Computed values

Within r2SCAN+rVV10, trigonal NiCoMnMo4B7N7SeS7Br3Cl3 (P-3, No. 147) is found to have a volumetric mass density of 3.97 g cm⁻³, an energy relative to competing phases of 27 meV atom⁻¹ and a cohesion energy of 5.36 eV per atom. monoclinic bismuth gallium telluride (Bi3GaTe6) (P2_1/m, No. 11) was studied in r2SCAN+rVV10, where its volumetric mass density equals 7.04 g cm⁻³, its energy relative to competing phases equals 17 meV atom⁻¹, its cohesion energy equals 2.85 eV per atom and its total DOS at the Fermi energy equals 0.01 per eV per atom. tetragonal francium dysprosium aluminum oxide (FrDy2AlO5) (I4/mcm, No. 140) was studied in r²SCAN, where its volumetric mass density equals 8.64 g cm⁻³ and its energy relative to competing phases equals 321 meV atom⁻¹. NiFe3O5F (C2) was studied in r2SCAN+U, where its volumetric mass density equals 5.27 g cm⁻³ and its energy relative to competing phases equals 29 meV atom⁻¹.